r²SCAN+rVV10 predicts that Al,Si-codoped polar orthorhombic (Pca2_1) ZrO2 with Al on 6.25% and Si on 3.12% of the cation sites and compensating vacancies on 1.56% of the O sites (zero external stress, random alloy modelled by one Zr29Al2SiO63 SQS) (remark: the polar phase is strongly distorted) has an effective coordination of Al atoms of 4.9, a mean bond length around Al of 1.887 Å, an effective coordination of Zr atoms of 6.4, a mean bond length around Zr of 2.132 Å, an effective coordination of Si atoms of 5.7 and a mean bond length around Si of 1.805 Å.
PBEsol ΔSCF on r²SCAN+rVV10 geometries predicts that an N atom (in C8H24N4Ta; bonded to 2 C and Ta; one of 2 alike) of reacted Ta(NMe2)5 (split into C8H24N4Ta (on Mo) and C2H6N (on Mo)) on bare Mo(110) slab (adsorption density 0.89 nm⁻²) (remark: not checked against measurements; other products may be lower; the hole is probably overscreened in this small cell; a charge-transfer final state, so the main line may lie higher) has a N 1s binding energy shift relative to the average over inequivalent N atoms bonded to 2 C and Ta in gas-phase Ta(NMe2)5, with the work function of the adsorbate-free surface added of -0.05 eV.
r²SCAN with semicore states gives an O atom (bonded to 2 In and 2 Ga at 1.85 to 2.57 Å) in amorphous phase of In-Ga-Zn-O with 2:2:1 cation stoichiometry (sample 7, generated by quenching, no defect introduced) (remark: such values missed their lab check; a learned potential made the glass) a C_Q (e²qQ/h) of ¹⁷O of -4.29 MHz.
r²SCAN+rVV10 predicts that CO2 adsorbed on fluorinated β-Ga2O3(010) with 2.9 terminal and 8.7 bridging F per nm² (adsorbed without dissociation, 0.73/nm²) (remark: the surface is metastable, as it has a lower form) has a net QTAIM charge of the adsorbate of 0.05 e and an adsorbate-induced shift of the vacuum level of -0.35 eV.
rev-vdW-DF2 gives loss of one Cl atom from adsorbed SiBr2Cl2 to the surface, forming SiBr2Cl* and Cl*, on Si-terminated WSi2(112) in the tetragonal phase (remark: a lower path, on which other bonds change too, may exist) a transition-state Si–Cl bond length for the bond being broken of 2.62 Å, a ν‡ (magnitude of the imaginary frequency, fixed slab) of 118 cm^-1, a Bader charge on the adsorbate in the transition state (net) of -0.62 e and a ZPE correction to Ea,fwd of -0.05 eV.
PBE0-D3(BJ)//ωB97X-D3(BJ) predicts that the gas-phase dissociative ionization e⁻ + CHF2CHF2 → CHF2CF2⁺ + H + 2 e⁻ (parent molecule: 1,1,2,2-tetrafluoroethane) has a minimum energy thermochemically required for the reaction at 0 K of 13.13 eV.
HSE06 hybrid DFT predicts that an N vacancy near the interface of Si3N4 on the polar faces of Al0.25Ga0.75N (0.8 Å into Al0.25Ga0.75N from interface 2, N-face Al0.25Ga0.75N (000-1) / Si3N4, mixed 3 Ga, 1 Si coordination) (remark: one site in one model; one charge is only metastable; not converged with the cell's size; this method missed its lab check) has an E(-2/-3) − EV, with EV of Al0.25Ga0.75N of 4.41 eV, a CTL (-2/-3) depth below the Al0.25Ga0.75N CBM of -0.69 eV, an Et − Ev (-2/-3), a-Si3N4 of 3.93 eV and a trap level (-2/-3) below EC of a-Si3N4 of 0.52 eV.
r²SCAN+rVV10 gives a free-standing (001) slab of polar orthorhombic (Pca21) Hf0.5Zr0.5O2 with 6 cation layers (polar axis c, Hf and Zr in alternate planes, in-plane lattice relaxed, with areas as cut, with 1 × (OH⁻ added on the positive face and H⁺ added on the negative face) per 26 Å² cell) (remark: not checked against measurements; rough, as the bare film leaves this phase) an energy of reaction of the pristine film with H2O, per charge pair formed on its faces (negative if exothermic) of 0.419 eV.